Simulation summary

[DFT (r2SCAN)] HfZrPb [P4/nmm, No. 129], on the lattice of HfZrSn: density of states within about 0.2 eV of the Fermi level = 0.657 states/eV per atom
[DFT (r2SCAN)] CsKSbF₆ [P3m1, No. 156]: density of states within about 0.2 eV of the Fermi level = 0.462 states/eV per atom, shear modulus (Hill average) = 10.83 GPa, Young's modulus (Hill average) = 28.58 GPa, elastic constant C11 = 44.03 GPa, elastic constant C12 = 25.37 GPa, elastic constant C13 = 18.78 GPa
[DFT-PBEsol] TaTiN [P31m]: density of states within about 0.2 eV of the Fermi level = 0.427 states/eV per atom, shear modulus (Hill average) = 137.0 GPa, Young's modulus (Hill average) = 349.6 GPa, elastic constant C11 = 444.4 GPa, elastic constant C12 = 174.4 GPa, elastic constant C13 = 163.6 GPa
[hybrid DFT (HSE06)] SrAgSi₃ [I4mm, No. 107]: density of states within about 0.2 eV of the Fermi level = 0.187 states/eV per atom
[DFT (LDA)] Cd₄SnSe₅ [I4/mmm, No. 139], -1% uniaxial strain along [110]: density of states within about 0.2 eV of the Fermi level = 0.195 states/eV per atom, energy relative to the unstrained cell = 0.701 meV/atom, uniaxial stress, positive in tension = -1.072 GPa
[r2SCAN+SOC] V₂Sn [I4/mmm, No. 139], at 3 GPa: density of states within about 0.2 eV of the Fermi level = 0.630 states/eV per atom, mean Fermi velocity = 3.358 10⁵ m/s
[WC] CuGaZn [P4/nmm, No. 129], on the lattice of CuGaAl: density of states within about 0.2 eV of the Fermi level = 0.340 states/eV per atom
[DFT (r2SCAN)] Fr₂ZnF₅ [P4/mmm, No. 123], +1% uniaxial strain along [110] (remark: doubtful: the average over energy may be far from the value at the Fermi level itself, and can even change the other way): density of states within about 0.2 eV of the Fermi level = 0.881 states/eV per atom
[SCAN+rVV10] Cu₃In₂ [C2/m, No. 12]: density of states within about 0.2 eV of the Fermi level = 0.279 states/eV per atom
[DFT (r2SCAN)] WMnNiAl [F4̄3m, No. 216], +4.5% shear strain between [001] and [110]: density of states within about 0.2 eV of the Fermi level = 1.066 states/eV per atom, mean Fermi velocity = 2.652 10⁵ m/s, energy relative to the unstrained cell = 10.43 meV/atom, shear stress = 5.885 GPa
[r2SCAN-L] FeB-type HfSi: density of states within about 0.2 eV of the Fermi level = 0.219 states/eV per atom
[hybrid DFT (HSE06)] rock-salt TaC, +4.5% uniaxial strain along [110], other dimensions held: density of states within about 0.2 eV of the Fermi level = 0.265 states/eV per atom, mean Fermi velocity = 11.32 10⁵ m/s, energy relative to the unstrained cell = 40.87 meV/atom, uniaxial stress, positive in tension = 25.40 GPa
[DFT (r2SCAN)] ScTe [P4/nmm]: density of states within about 0.2 eV of the Fermi level = 0.610 states/eV per atom, mean Fermi velocity = 3.878 10⁵ m/s, Drude plasma energy (mean over directions) = 3.328 eV, Drude plasma energy (in the basal plane) = 3.975 eV, Drude plasma energy (along c) = 1.272 eV, resistivity times mean free path, ρλ (mean over directions) = 19.62 10⁻¹⁶ Ω m²
[DFT-PBEsol] NaRuO₃ [P2₁/m, No. 11]: density of states within about 0.2 eV of the Fermi level = 0.586 states/eV per atom, spin polarisation near the Fermi level = 46.20 %, shear modulus (Hill average) = 32.19 GPa, Young's modulus (Hill average) = 84.09 GPa, largest spin moment on one atom = 0.435 μB, Poisson's ratio (Hill average) = 0.306
[r2SCAN+D3(BJ)] LuZrTi₂P₂ [I4mm, No. 107], +1.5% biaxial strain in the (001) plane: density of states within about 0.2 eV of the Fermi level = 0.714 states/eV per atom, energy relative to the unstrained cell = 6.756 meV/atom, mean in-plane stress, positive in tension = 4.161 GPa
[DFT-PBEsol] Ga₃BNSb₃ [Cm, No. 8]: density of states within about 0.2 eV of the Fermi level = 0.268 states/eV per atom, shear modulus (Hill average) = 22.47 GPa, Young's modulus (Hill average) = 59.50 GPa, Poisson's ratio (Hill average) = 0.324, longitudinal speed of sound in a polycrystal = 3.860 km/s, transverse speed of sound in a polycrystal = 1.969 km/s
[WC] LiPtIn₂ [Fm3̄m, No. 225]: density of states within about 0.2 eV of the Fermi level = 0.253 states/eV per atom, mean Fermi velocity = 10.76 10⁵ m/s
[hybrid DFT (HSE06)] W₂RuAl [I4/mmm, No. 139]: density of states within about 0.2 eV of the Fermi level = 0.577 states/eV per atom, mean Fermi velocity = 5.254 10⁵ m/s
[HSE03] PbGe [Cm, No. 8]: density of states within about 0.2 eV of the Fermi level = 0.234 states/eV per atom
[DFT-PBEsol] CoMn3Ni4 [P4/mmm] (remark: not the ground state): density of states within about 0.2 eV of the Fermi level = 1.320 states/eV per atom, spin polarisation near the Fermi level = 11.20 %, largest spin moment on one atom = 1.777 μB
[PBEsol+SOC] MgLa₂InN [P4/mmm, No. 123]: density of states within about 0.2 eV of the Fermi level = 0.379 states/eV per atom
[HISS] ScPt₂Ga [I4̄m2, No. 119]: density of states within about 0.2 eV of the Fermi level = 0.227 states/eV per atom, mean Fermi velocity = 9.191 10⁵ m/s
[r2SCAN+rVV10] rock-salt GaP [Fm3̄m, No. 225]: density of states within about 0.2 eV of the Fermi level = 0.503 states/eV per atom, mean Fermi velocity = 8.140 10⁵ m/s
[BEEF-vdW] HfTaCSb [P63mc]: density of states within about 0.2 eV of the Fermi level = 0.324 states/eV per atom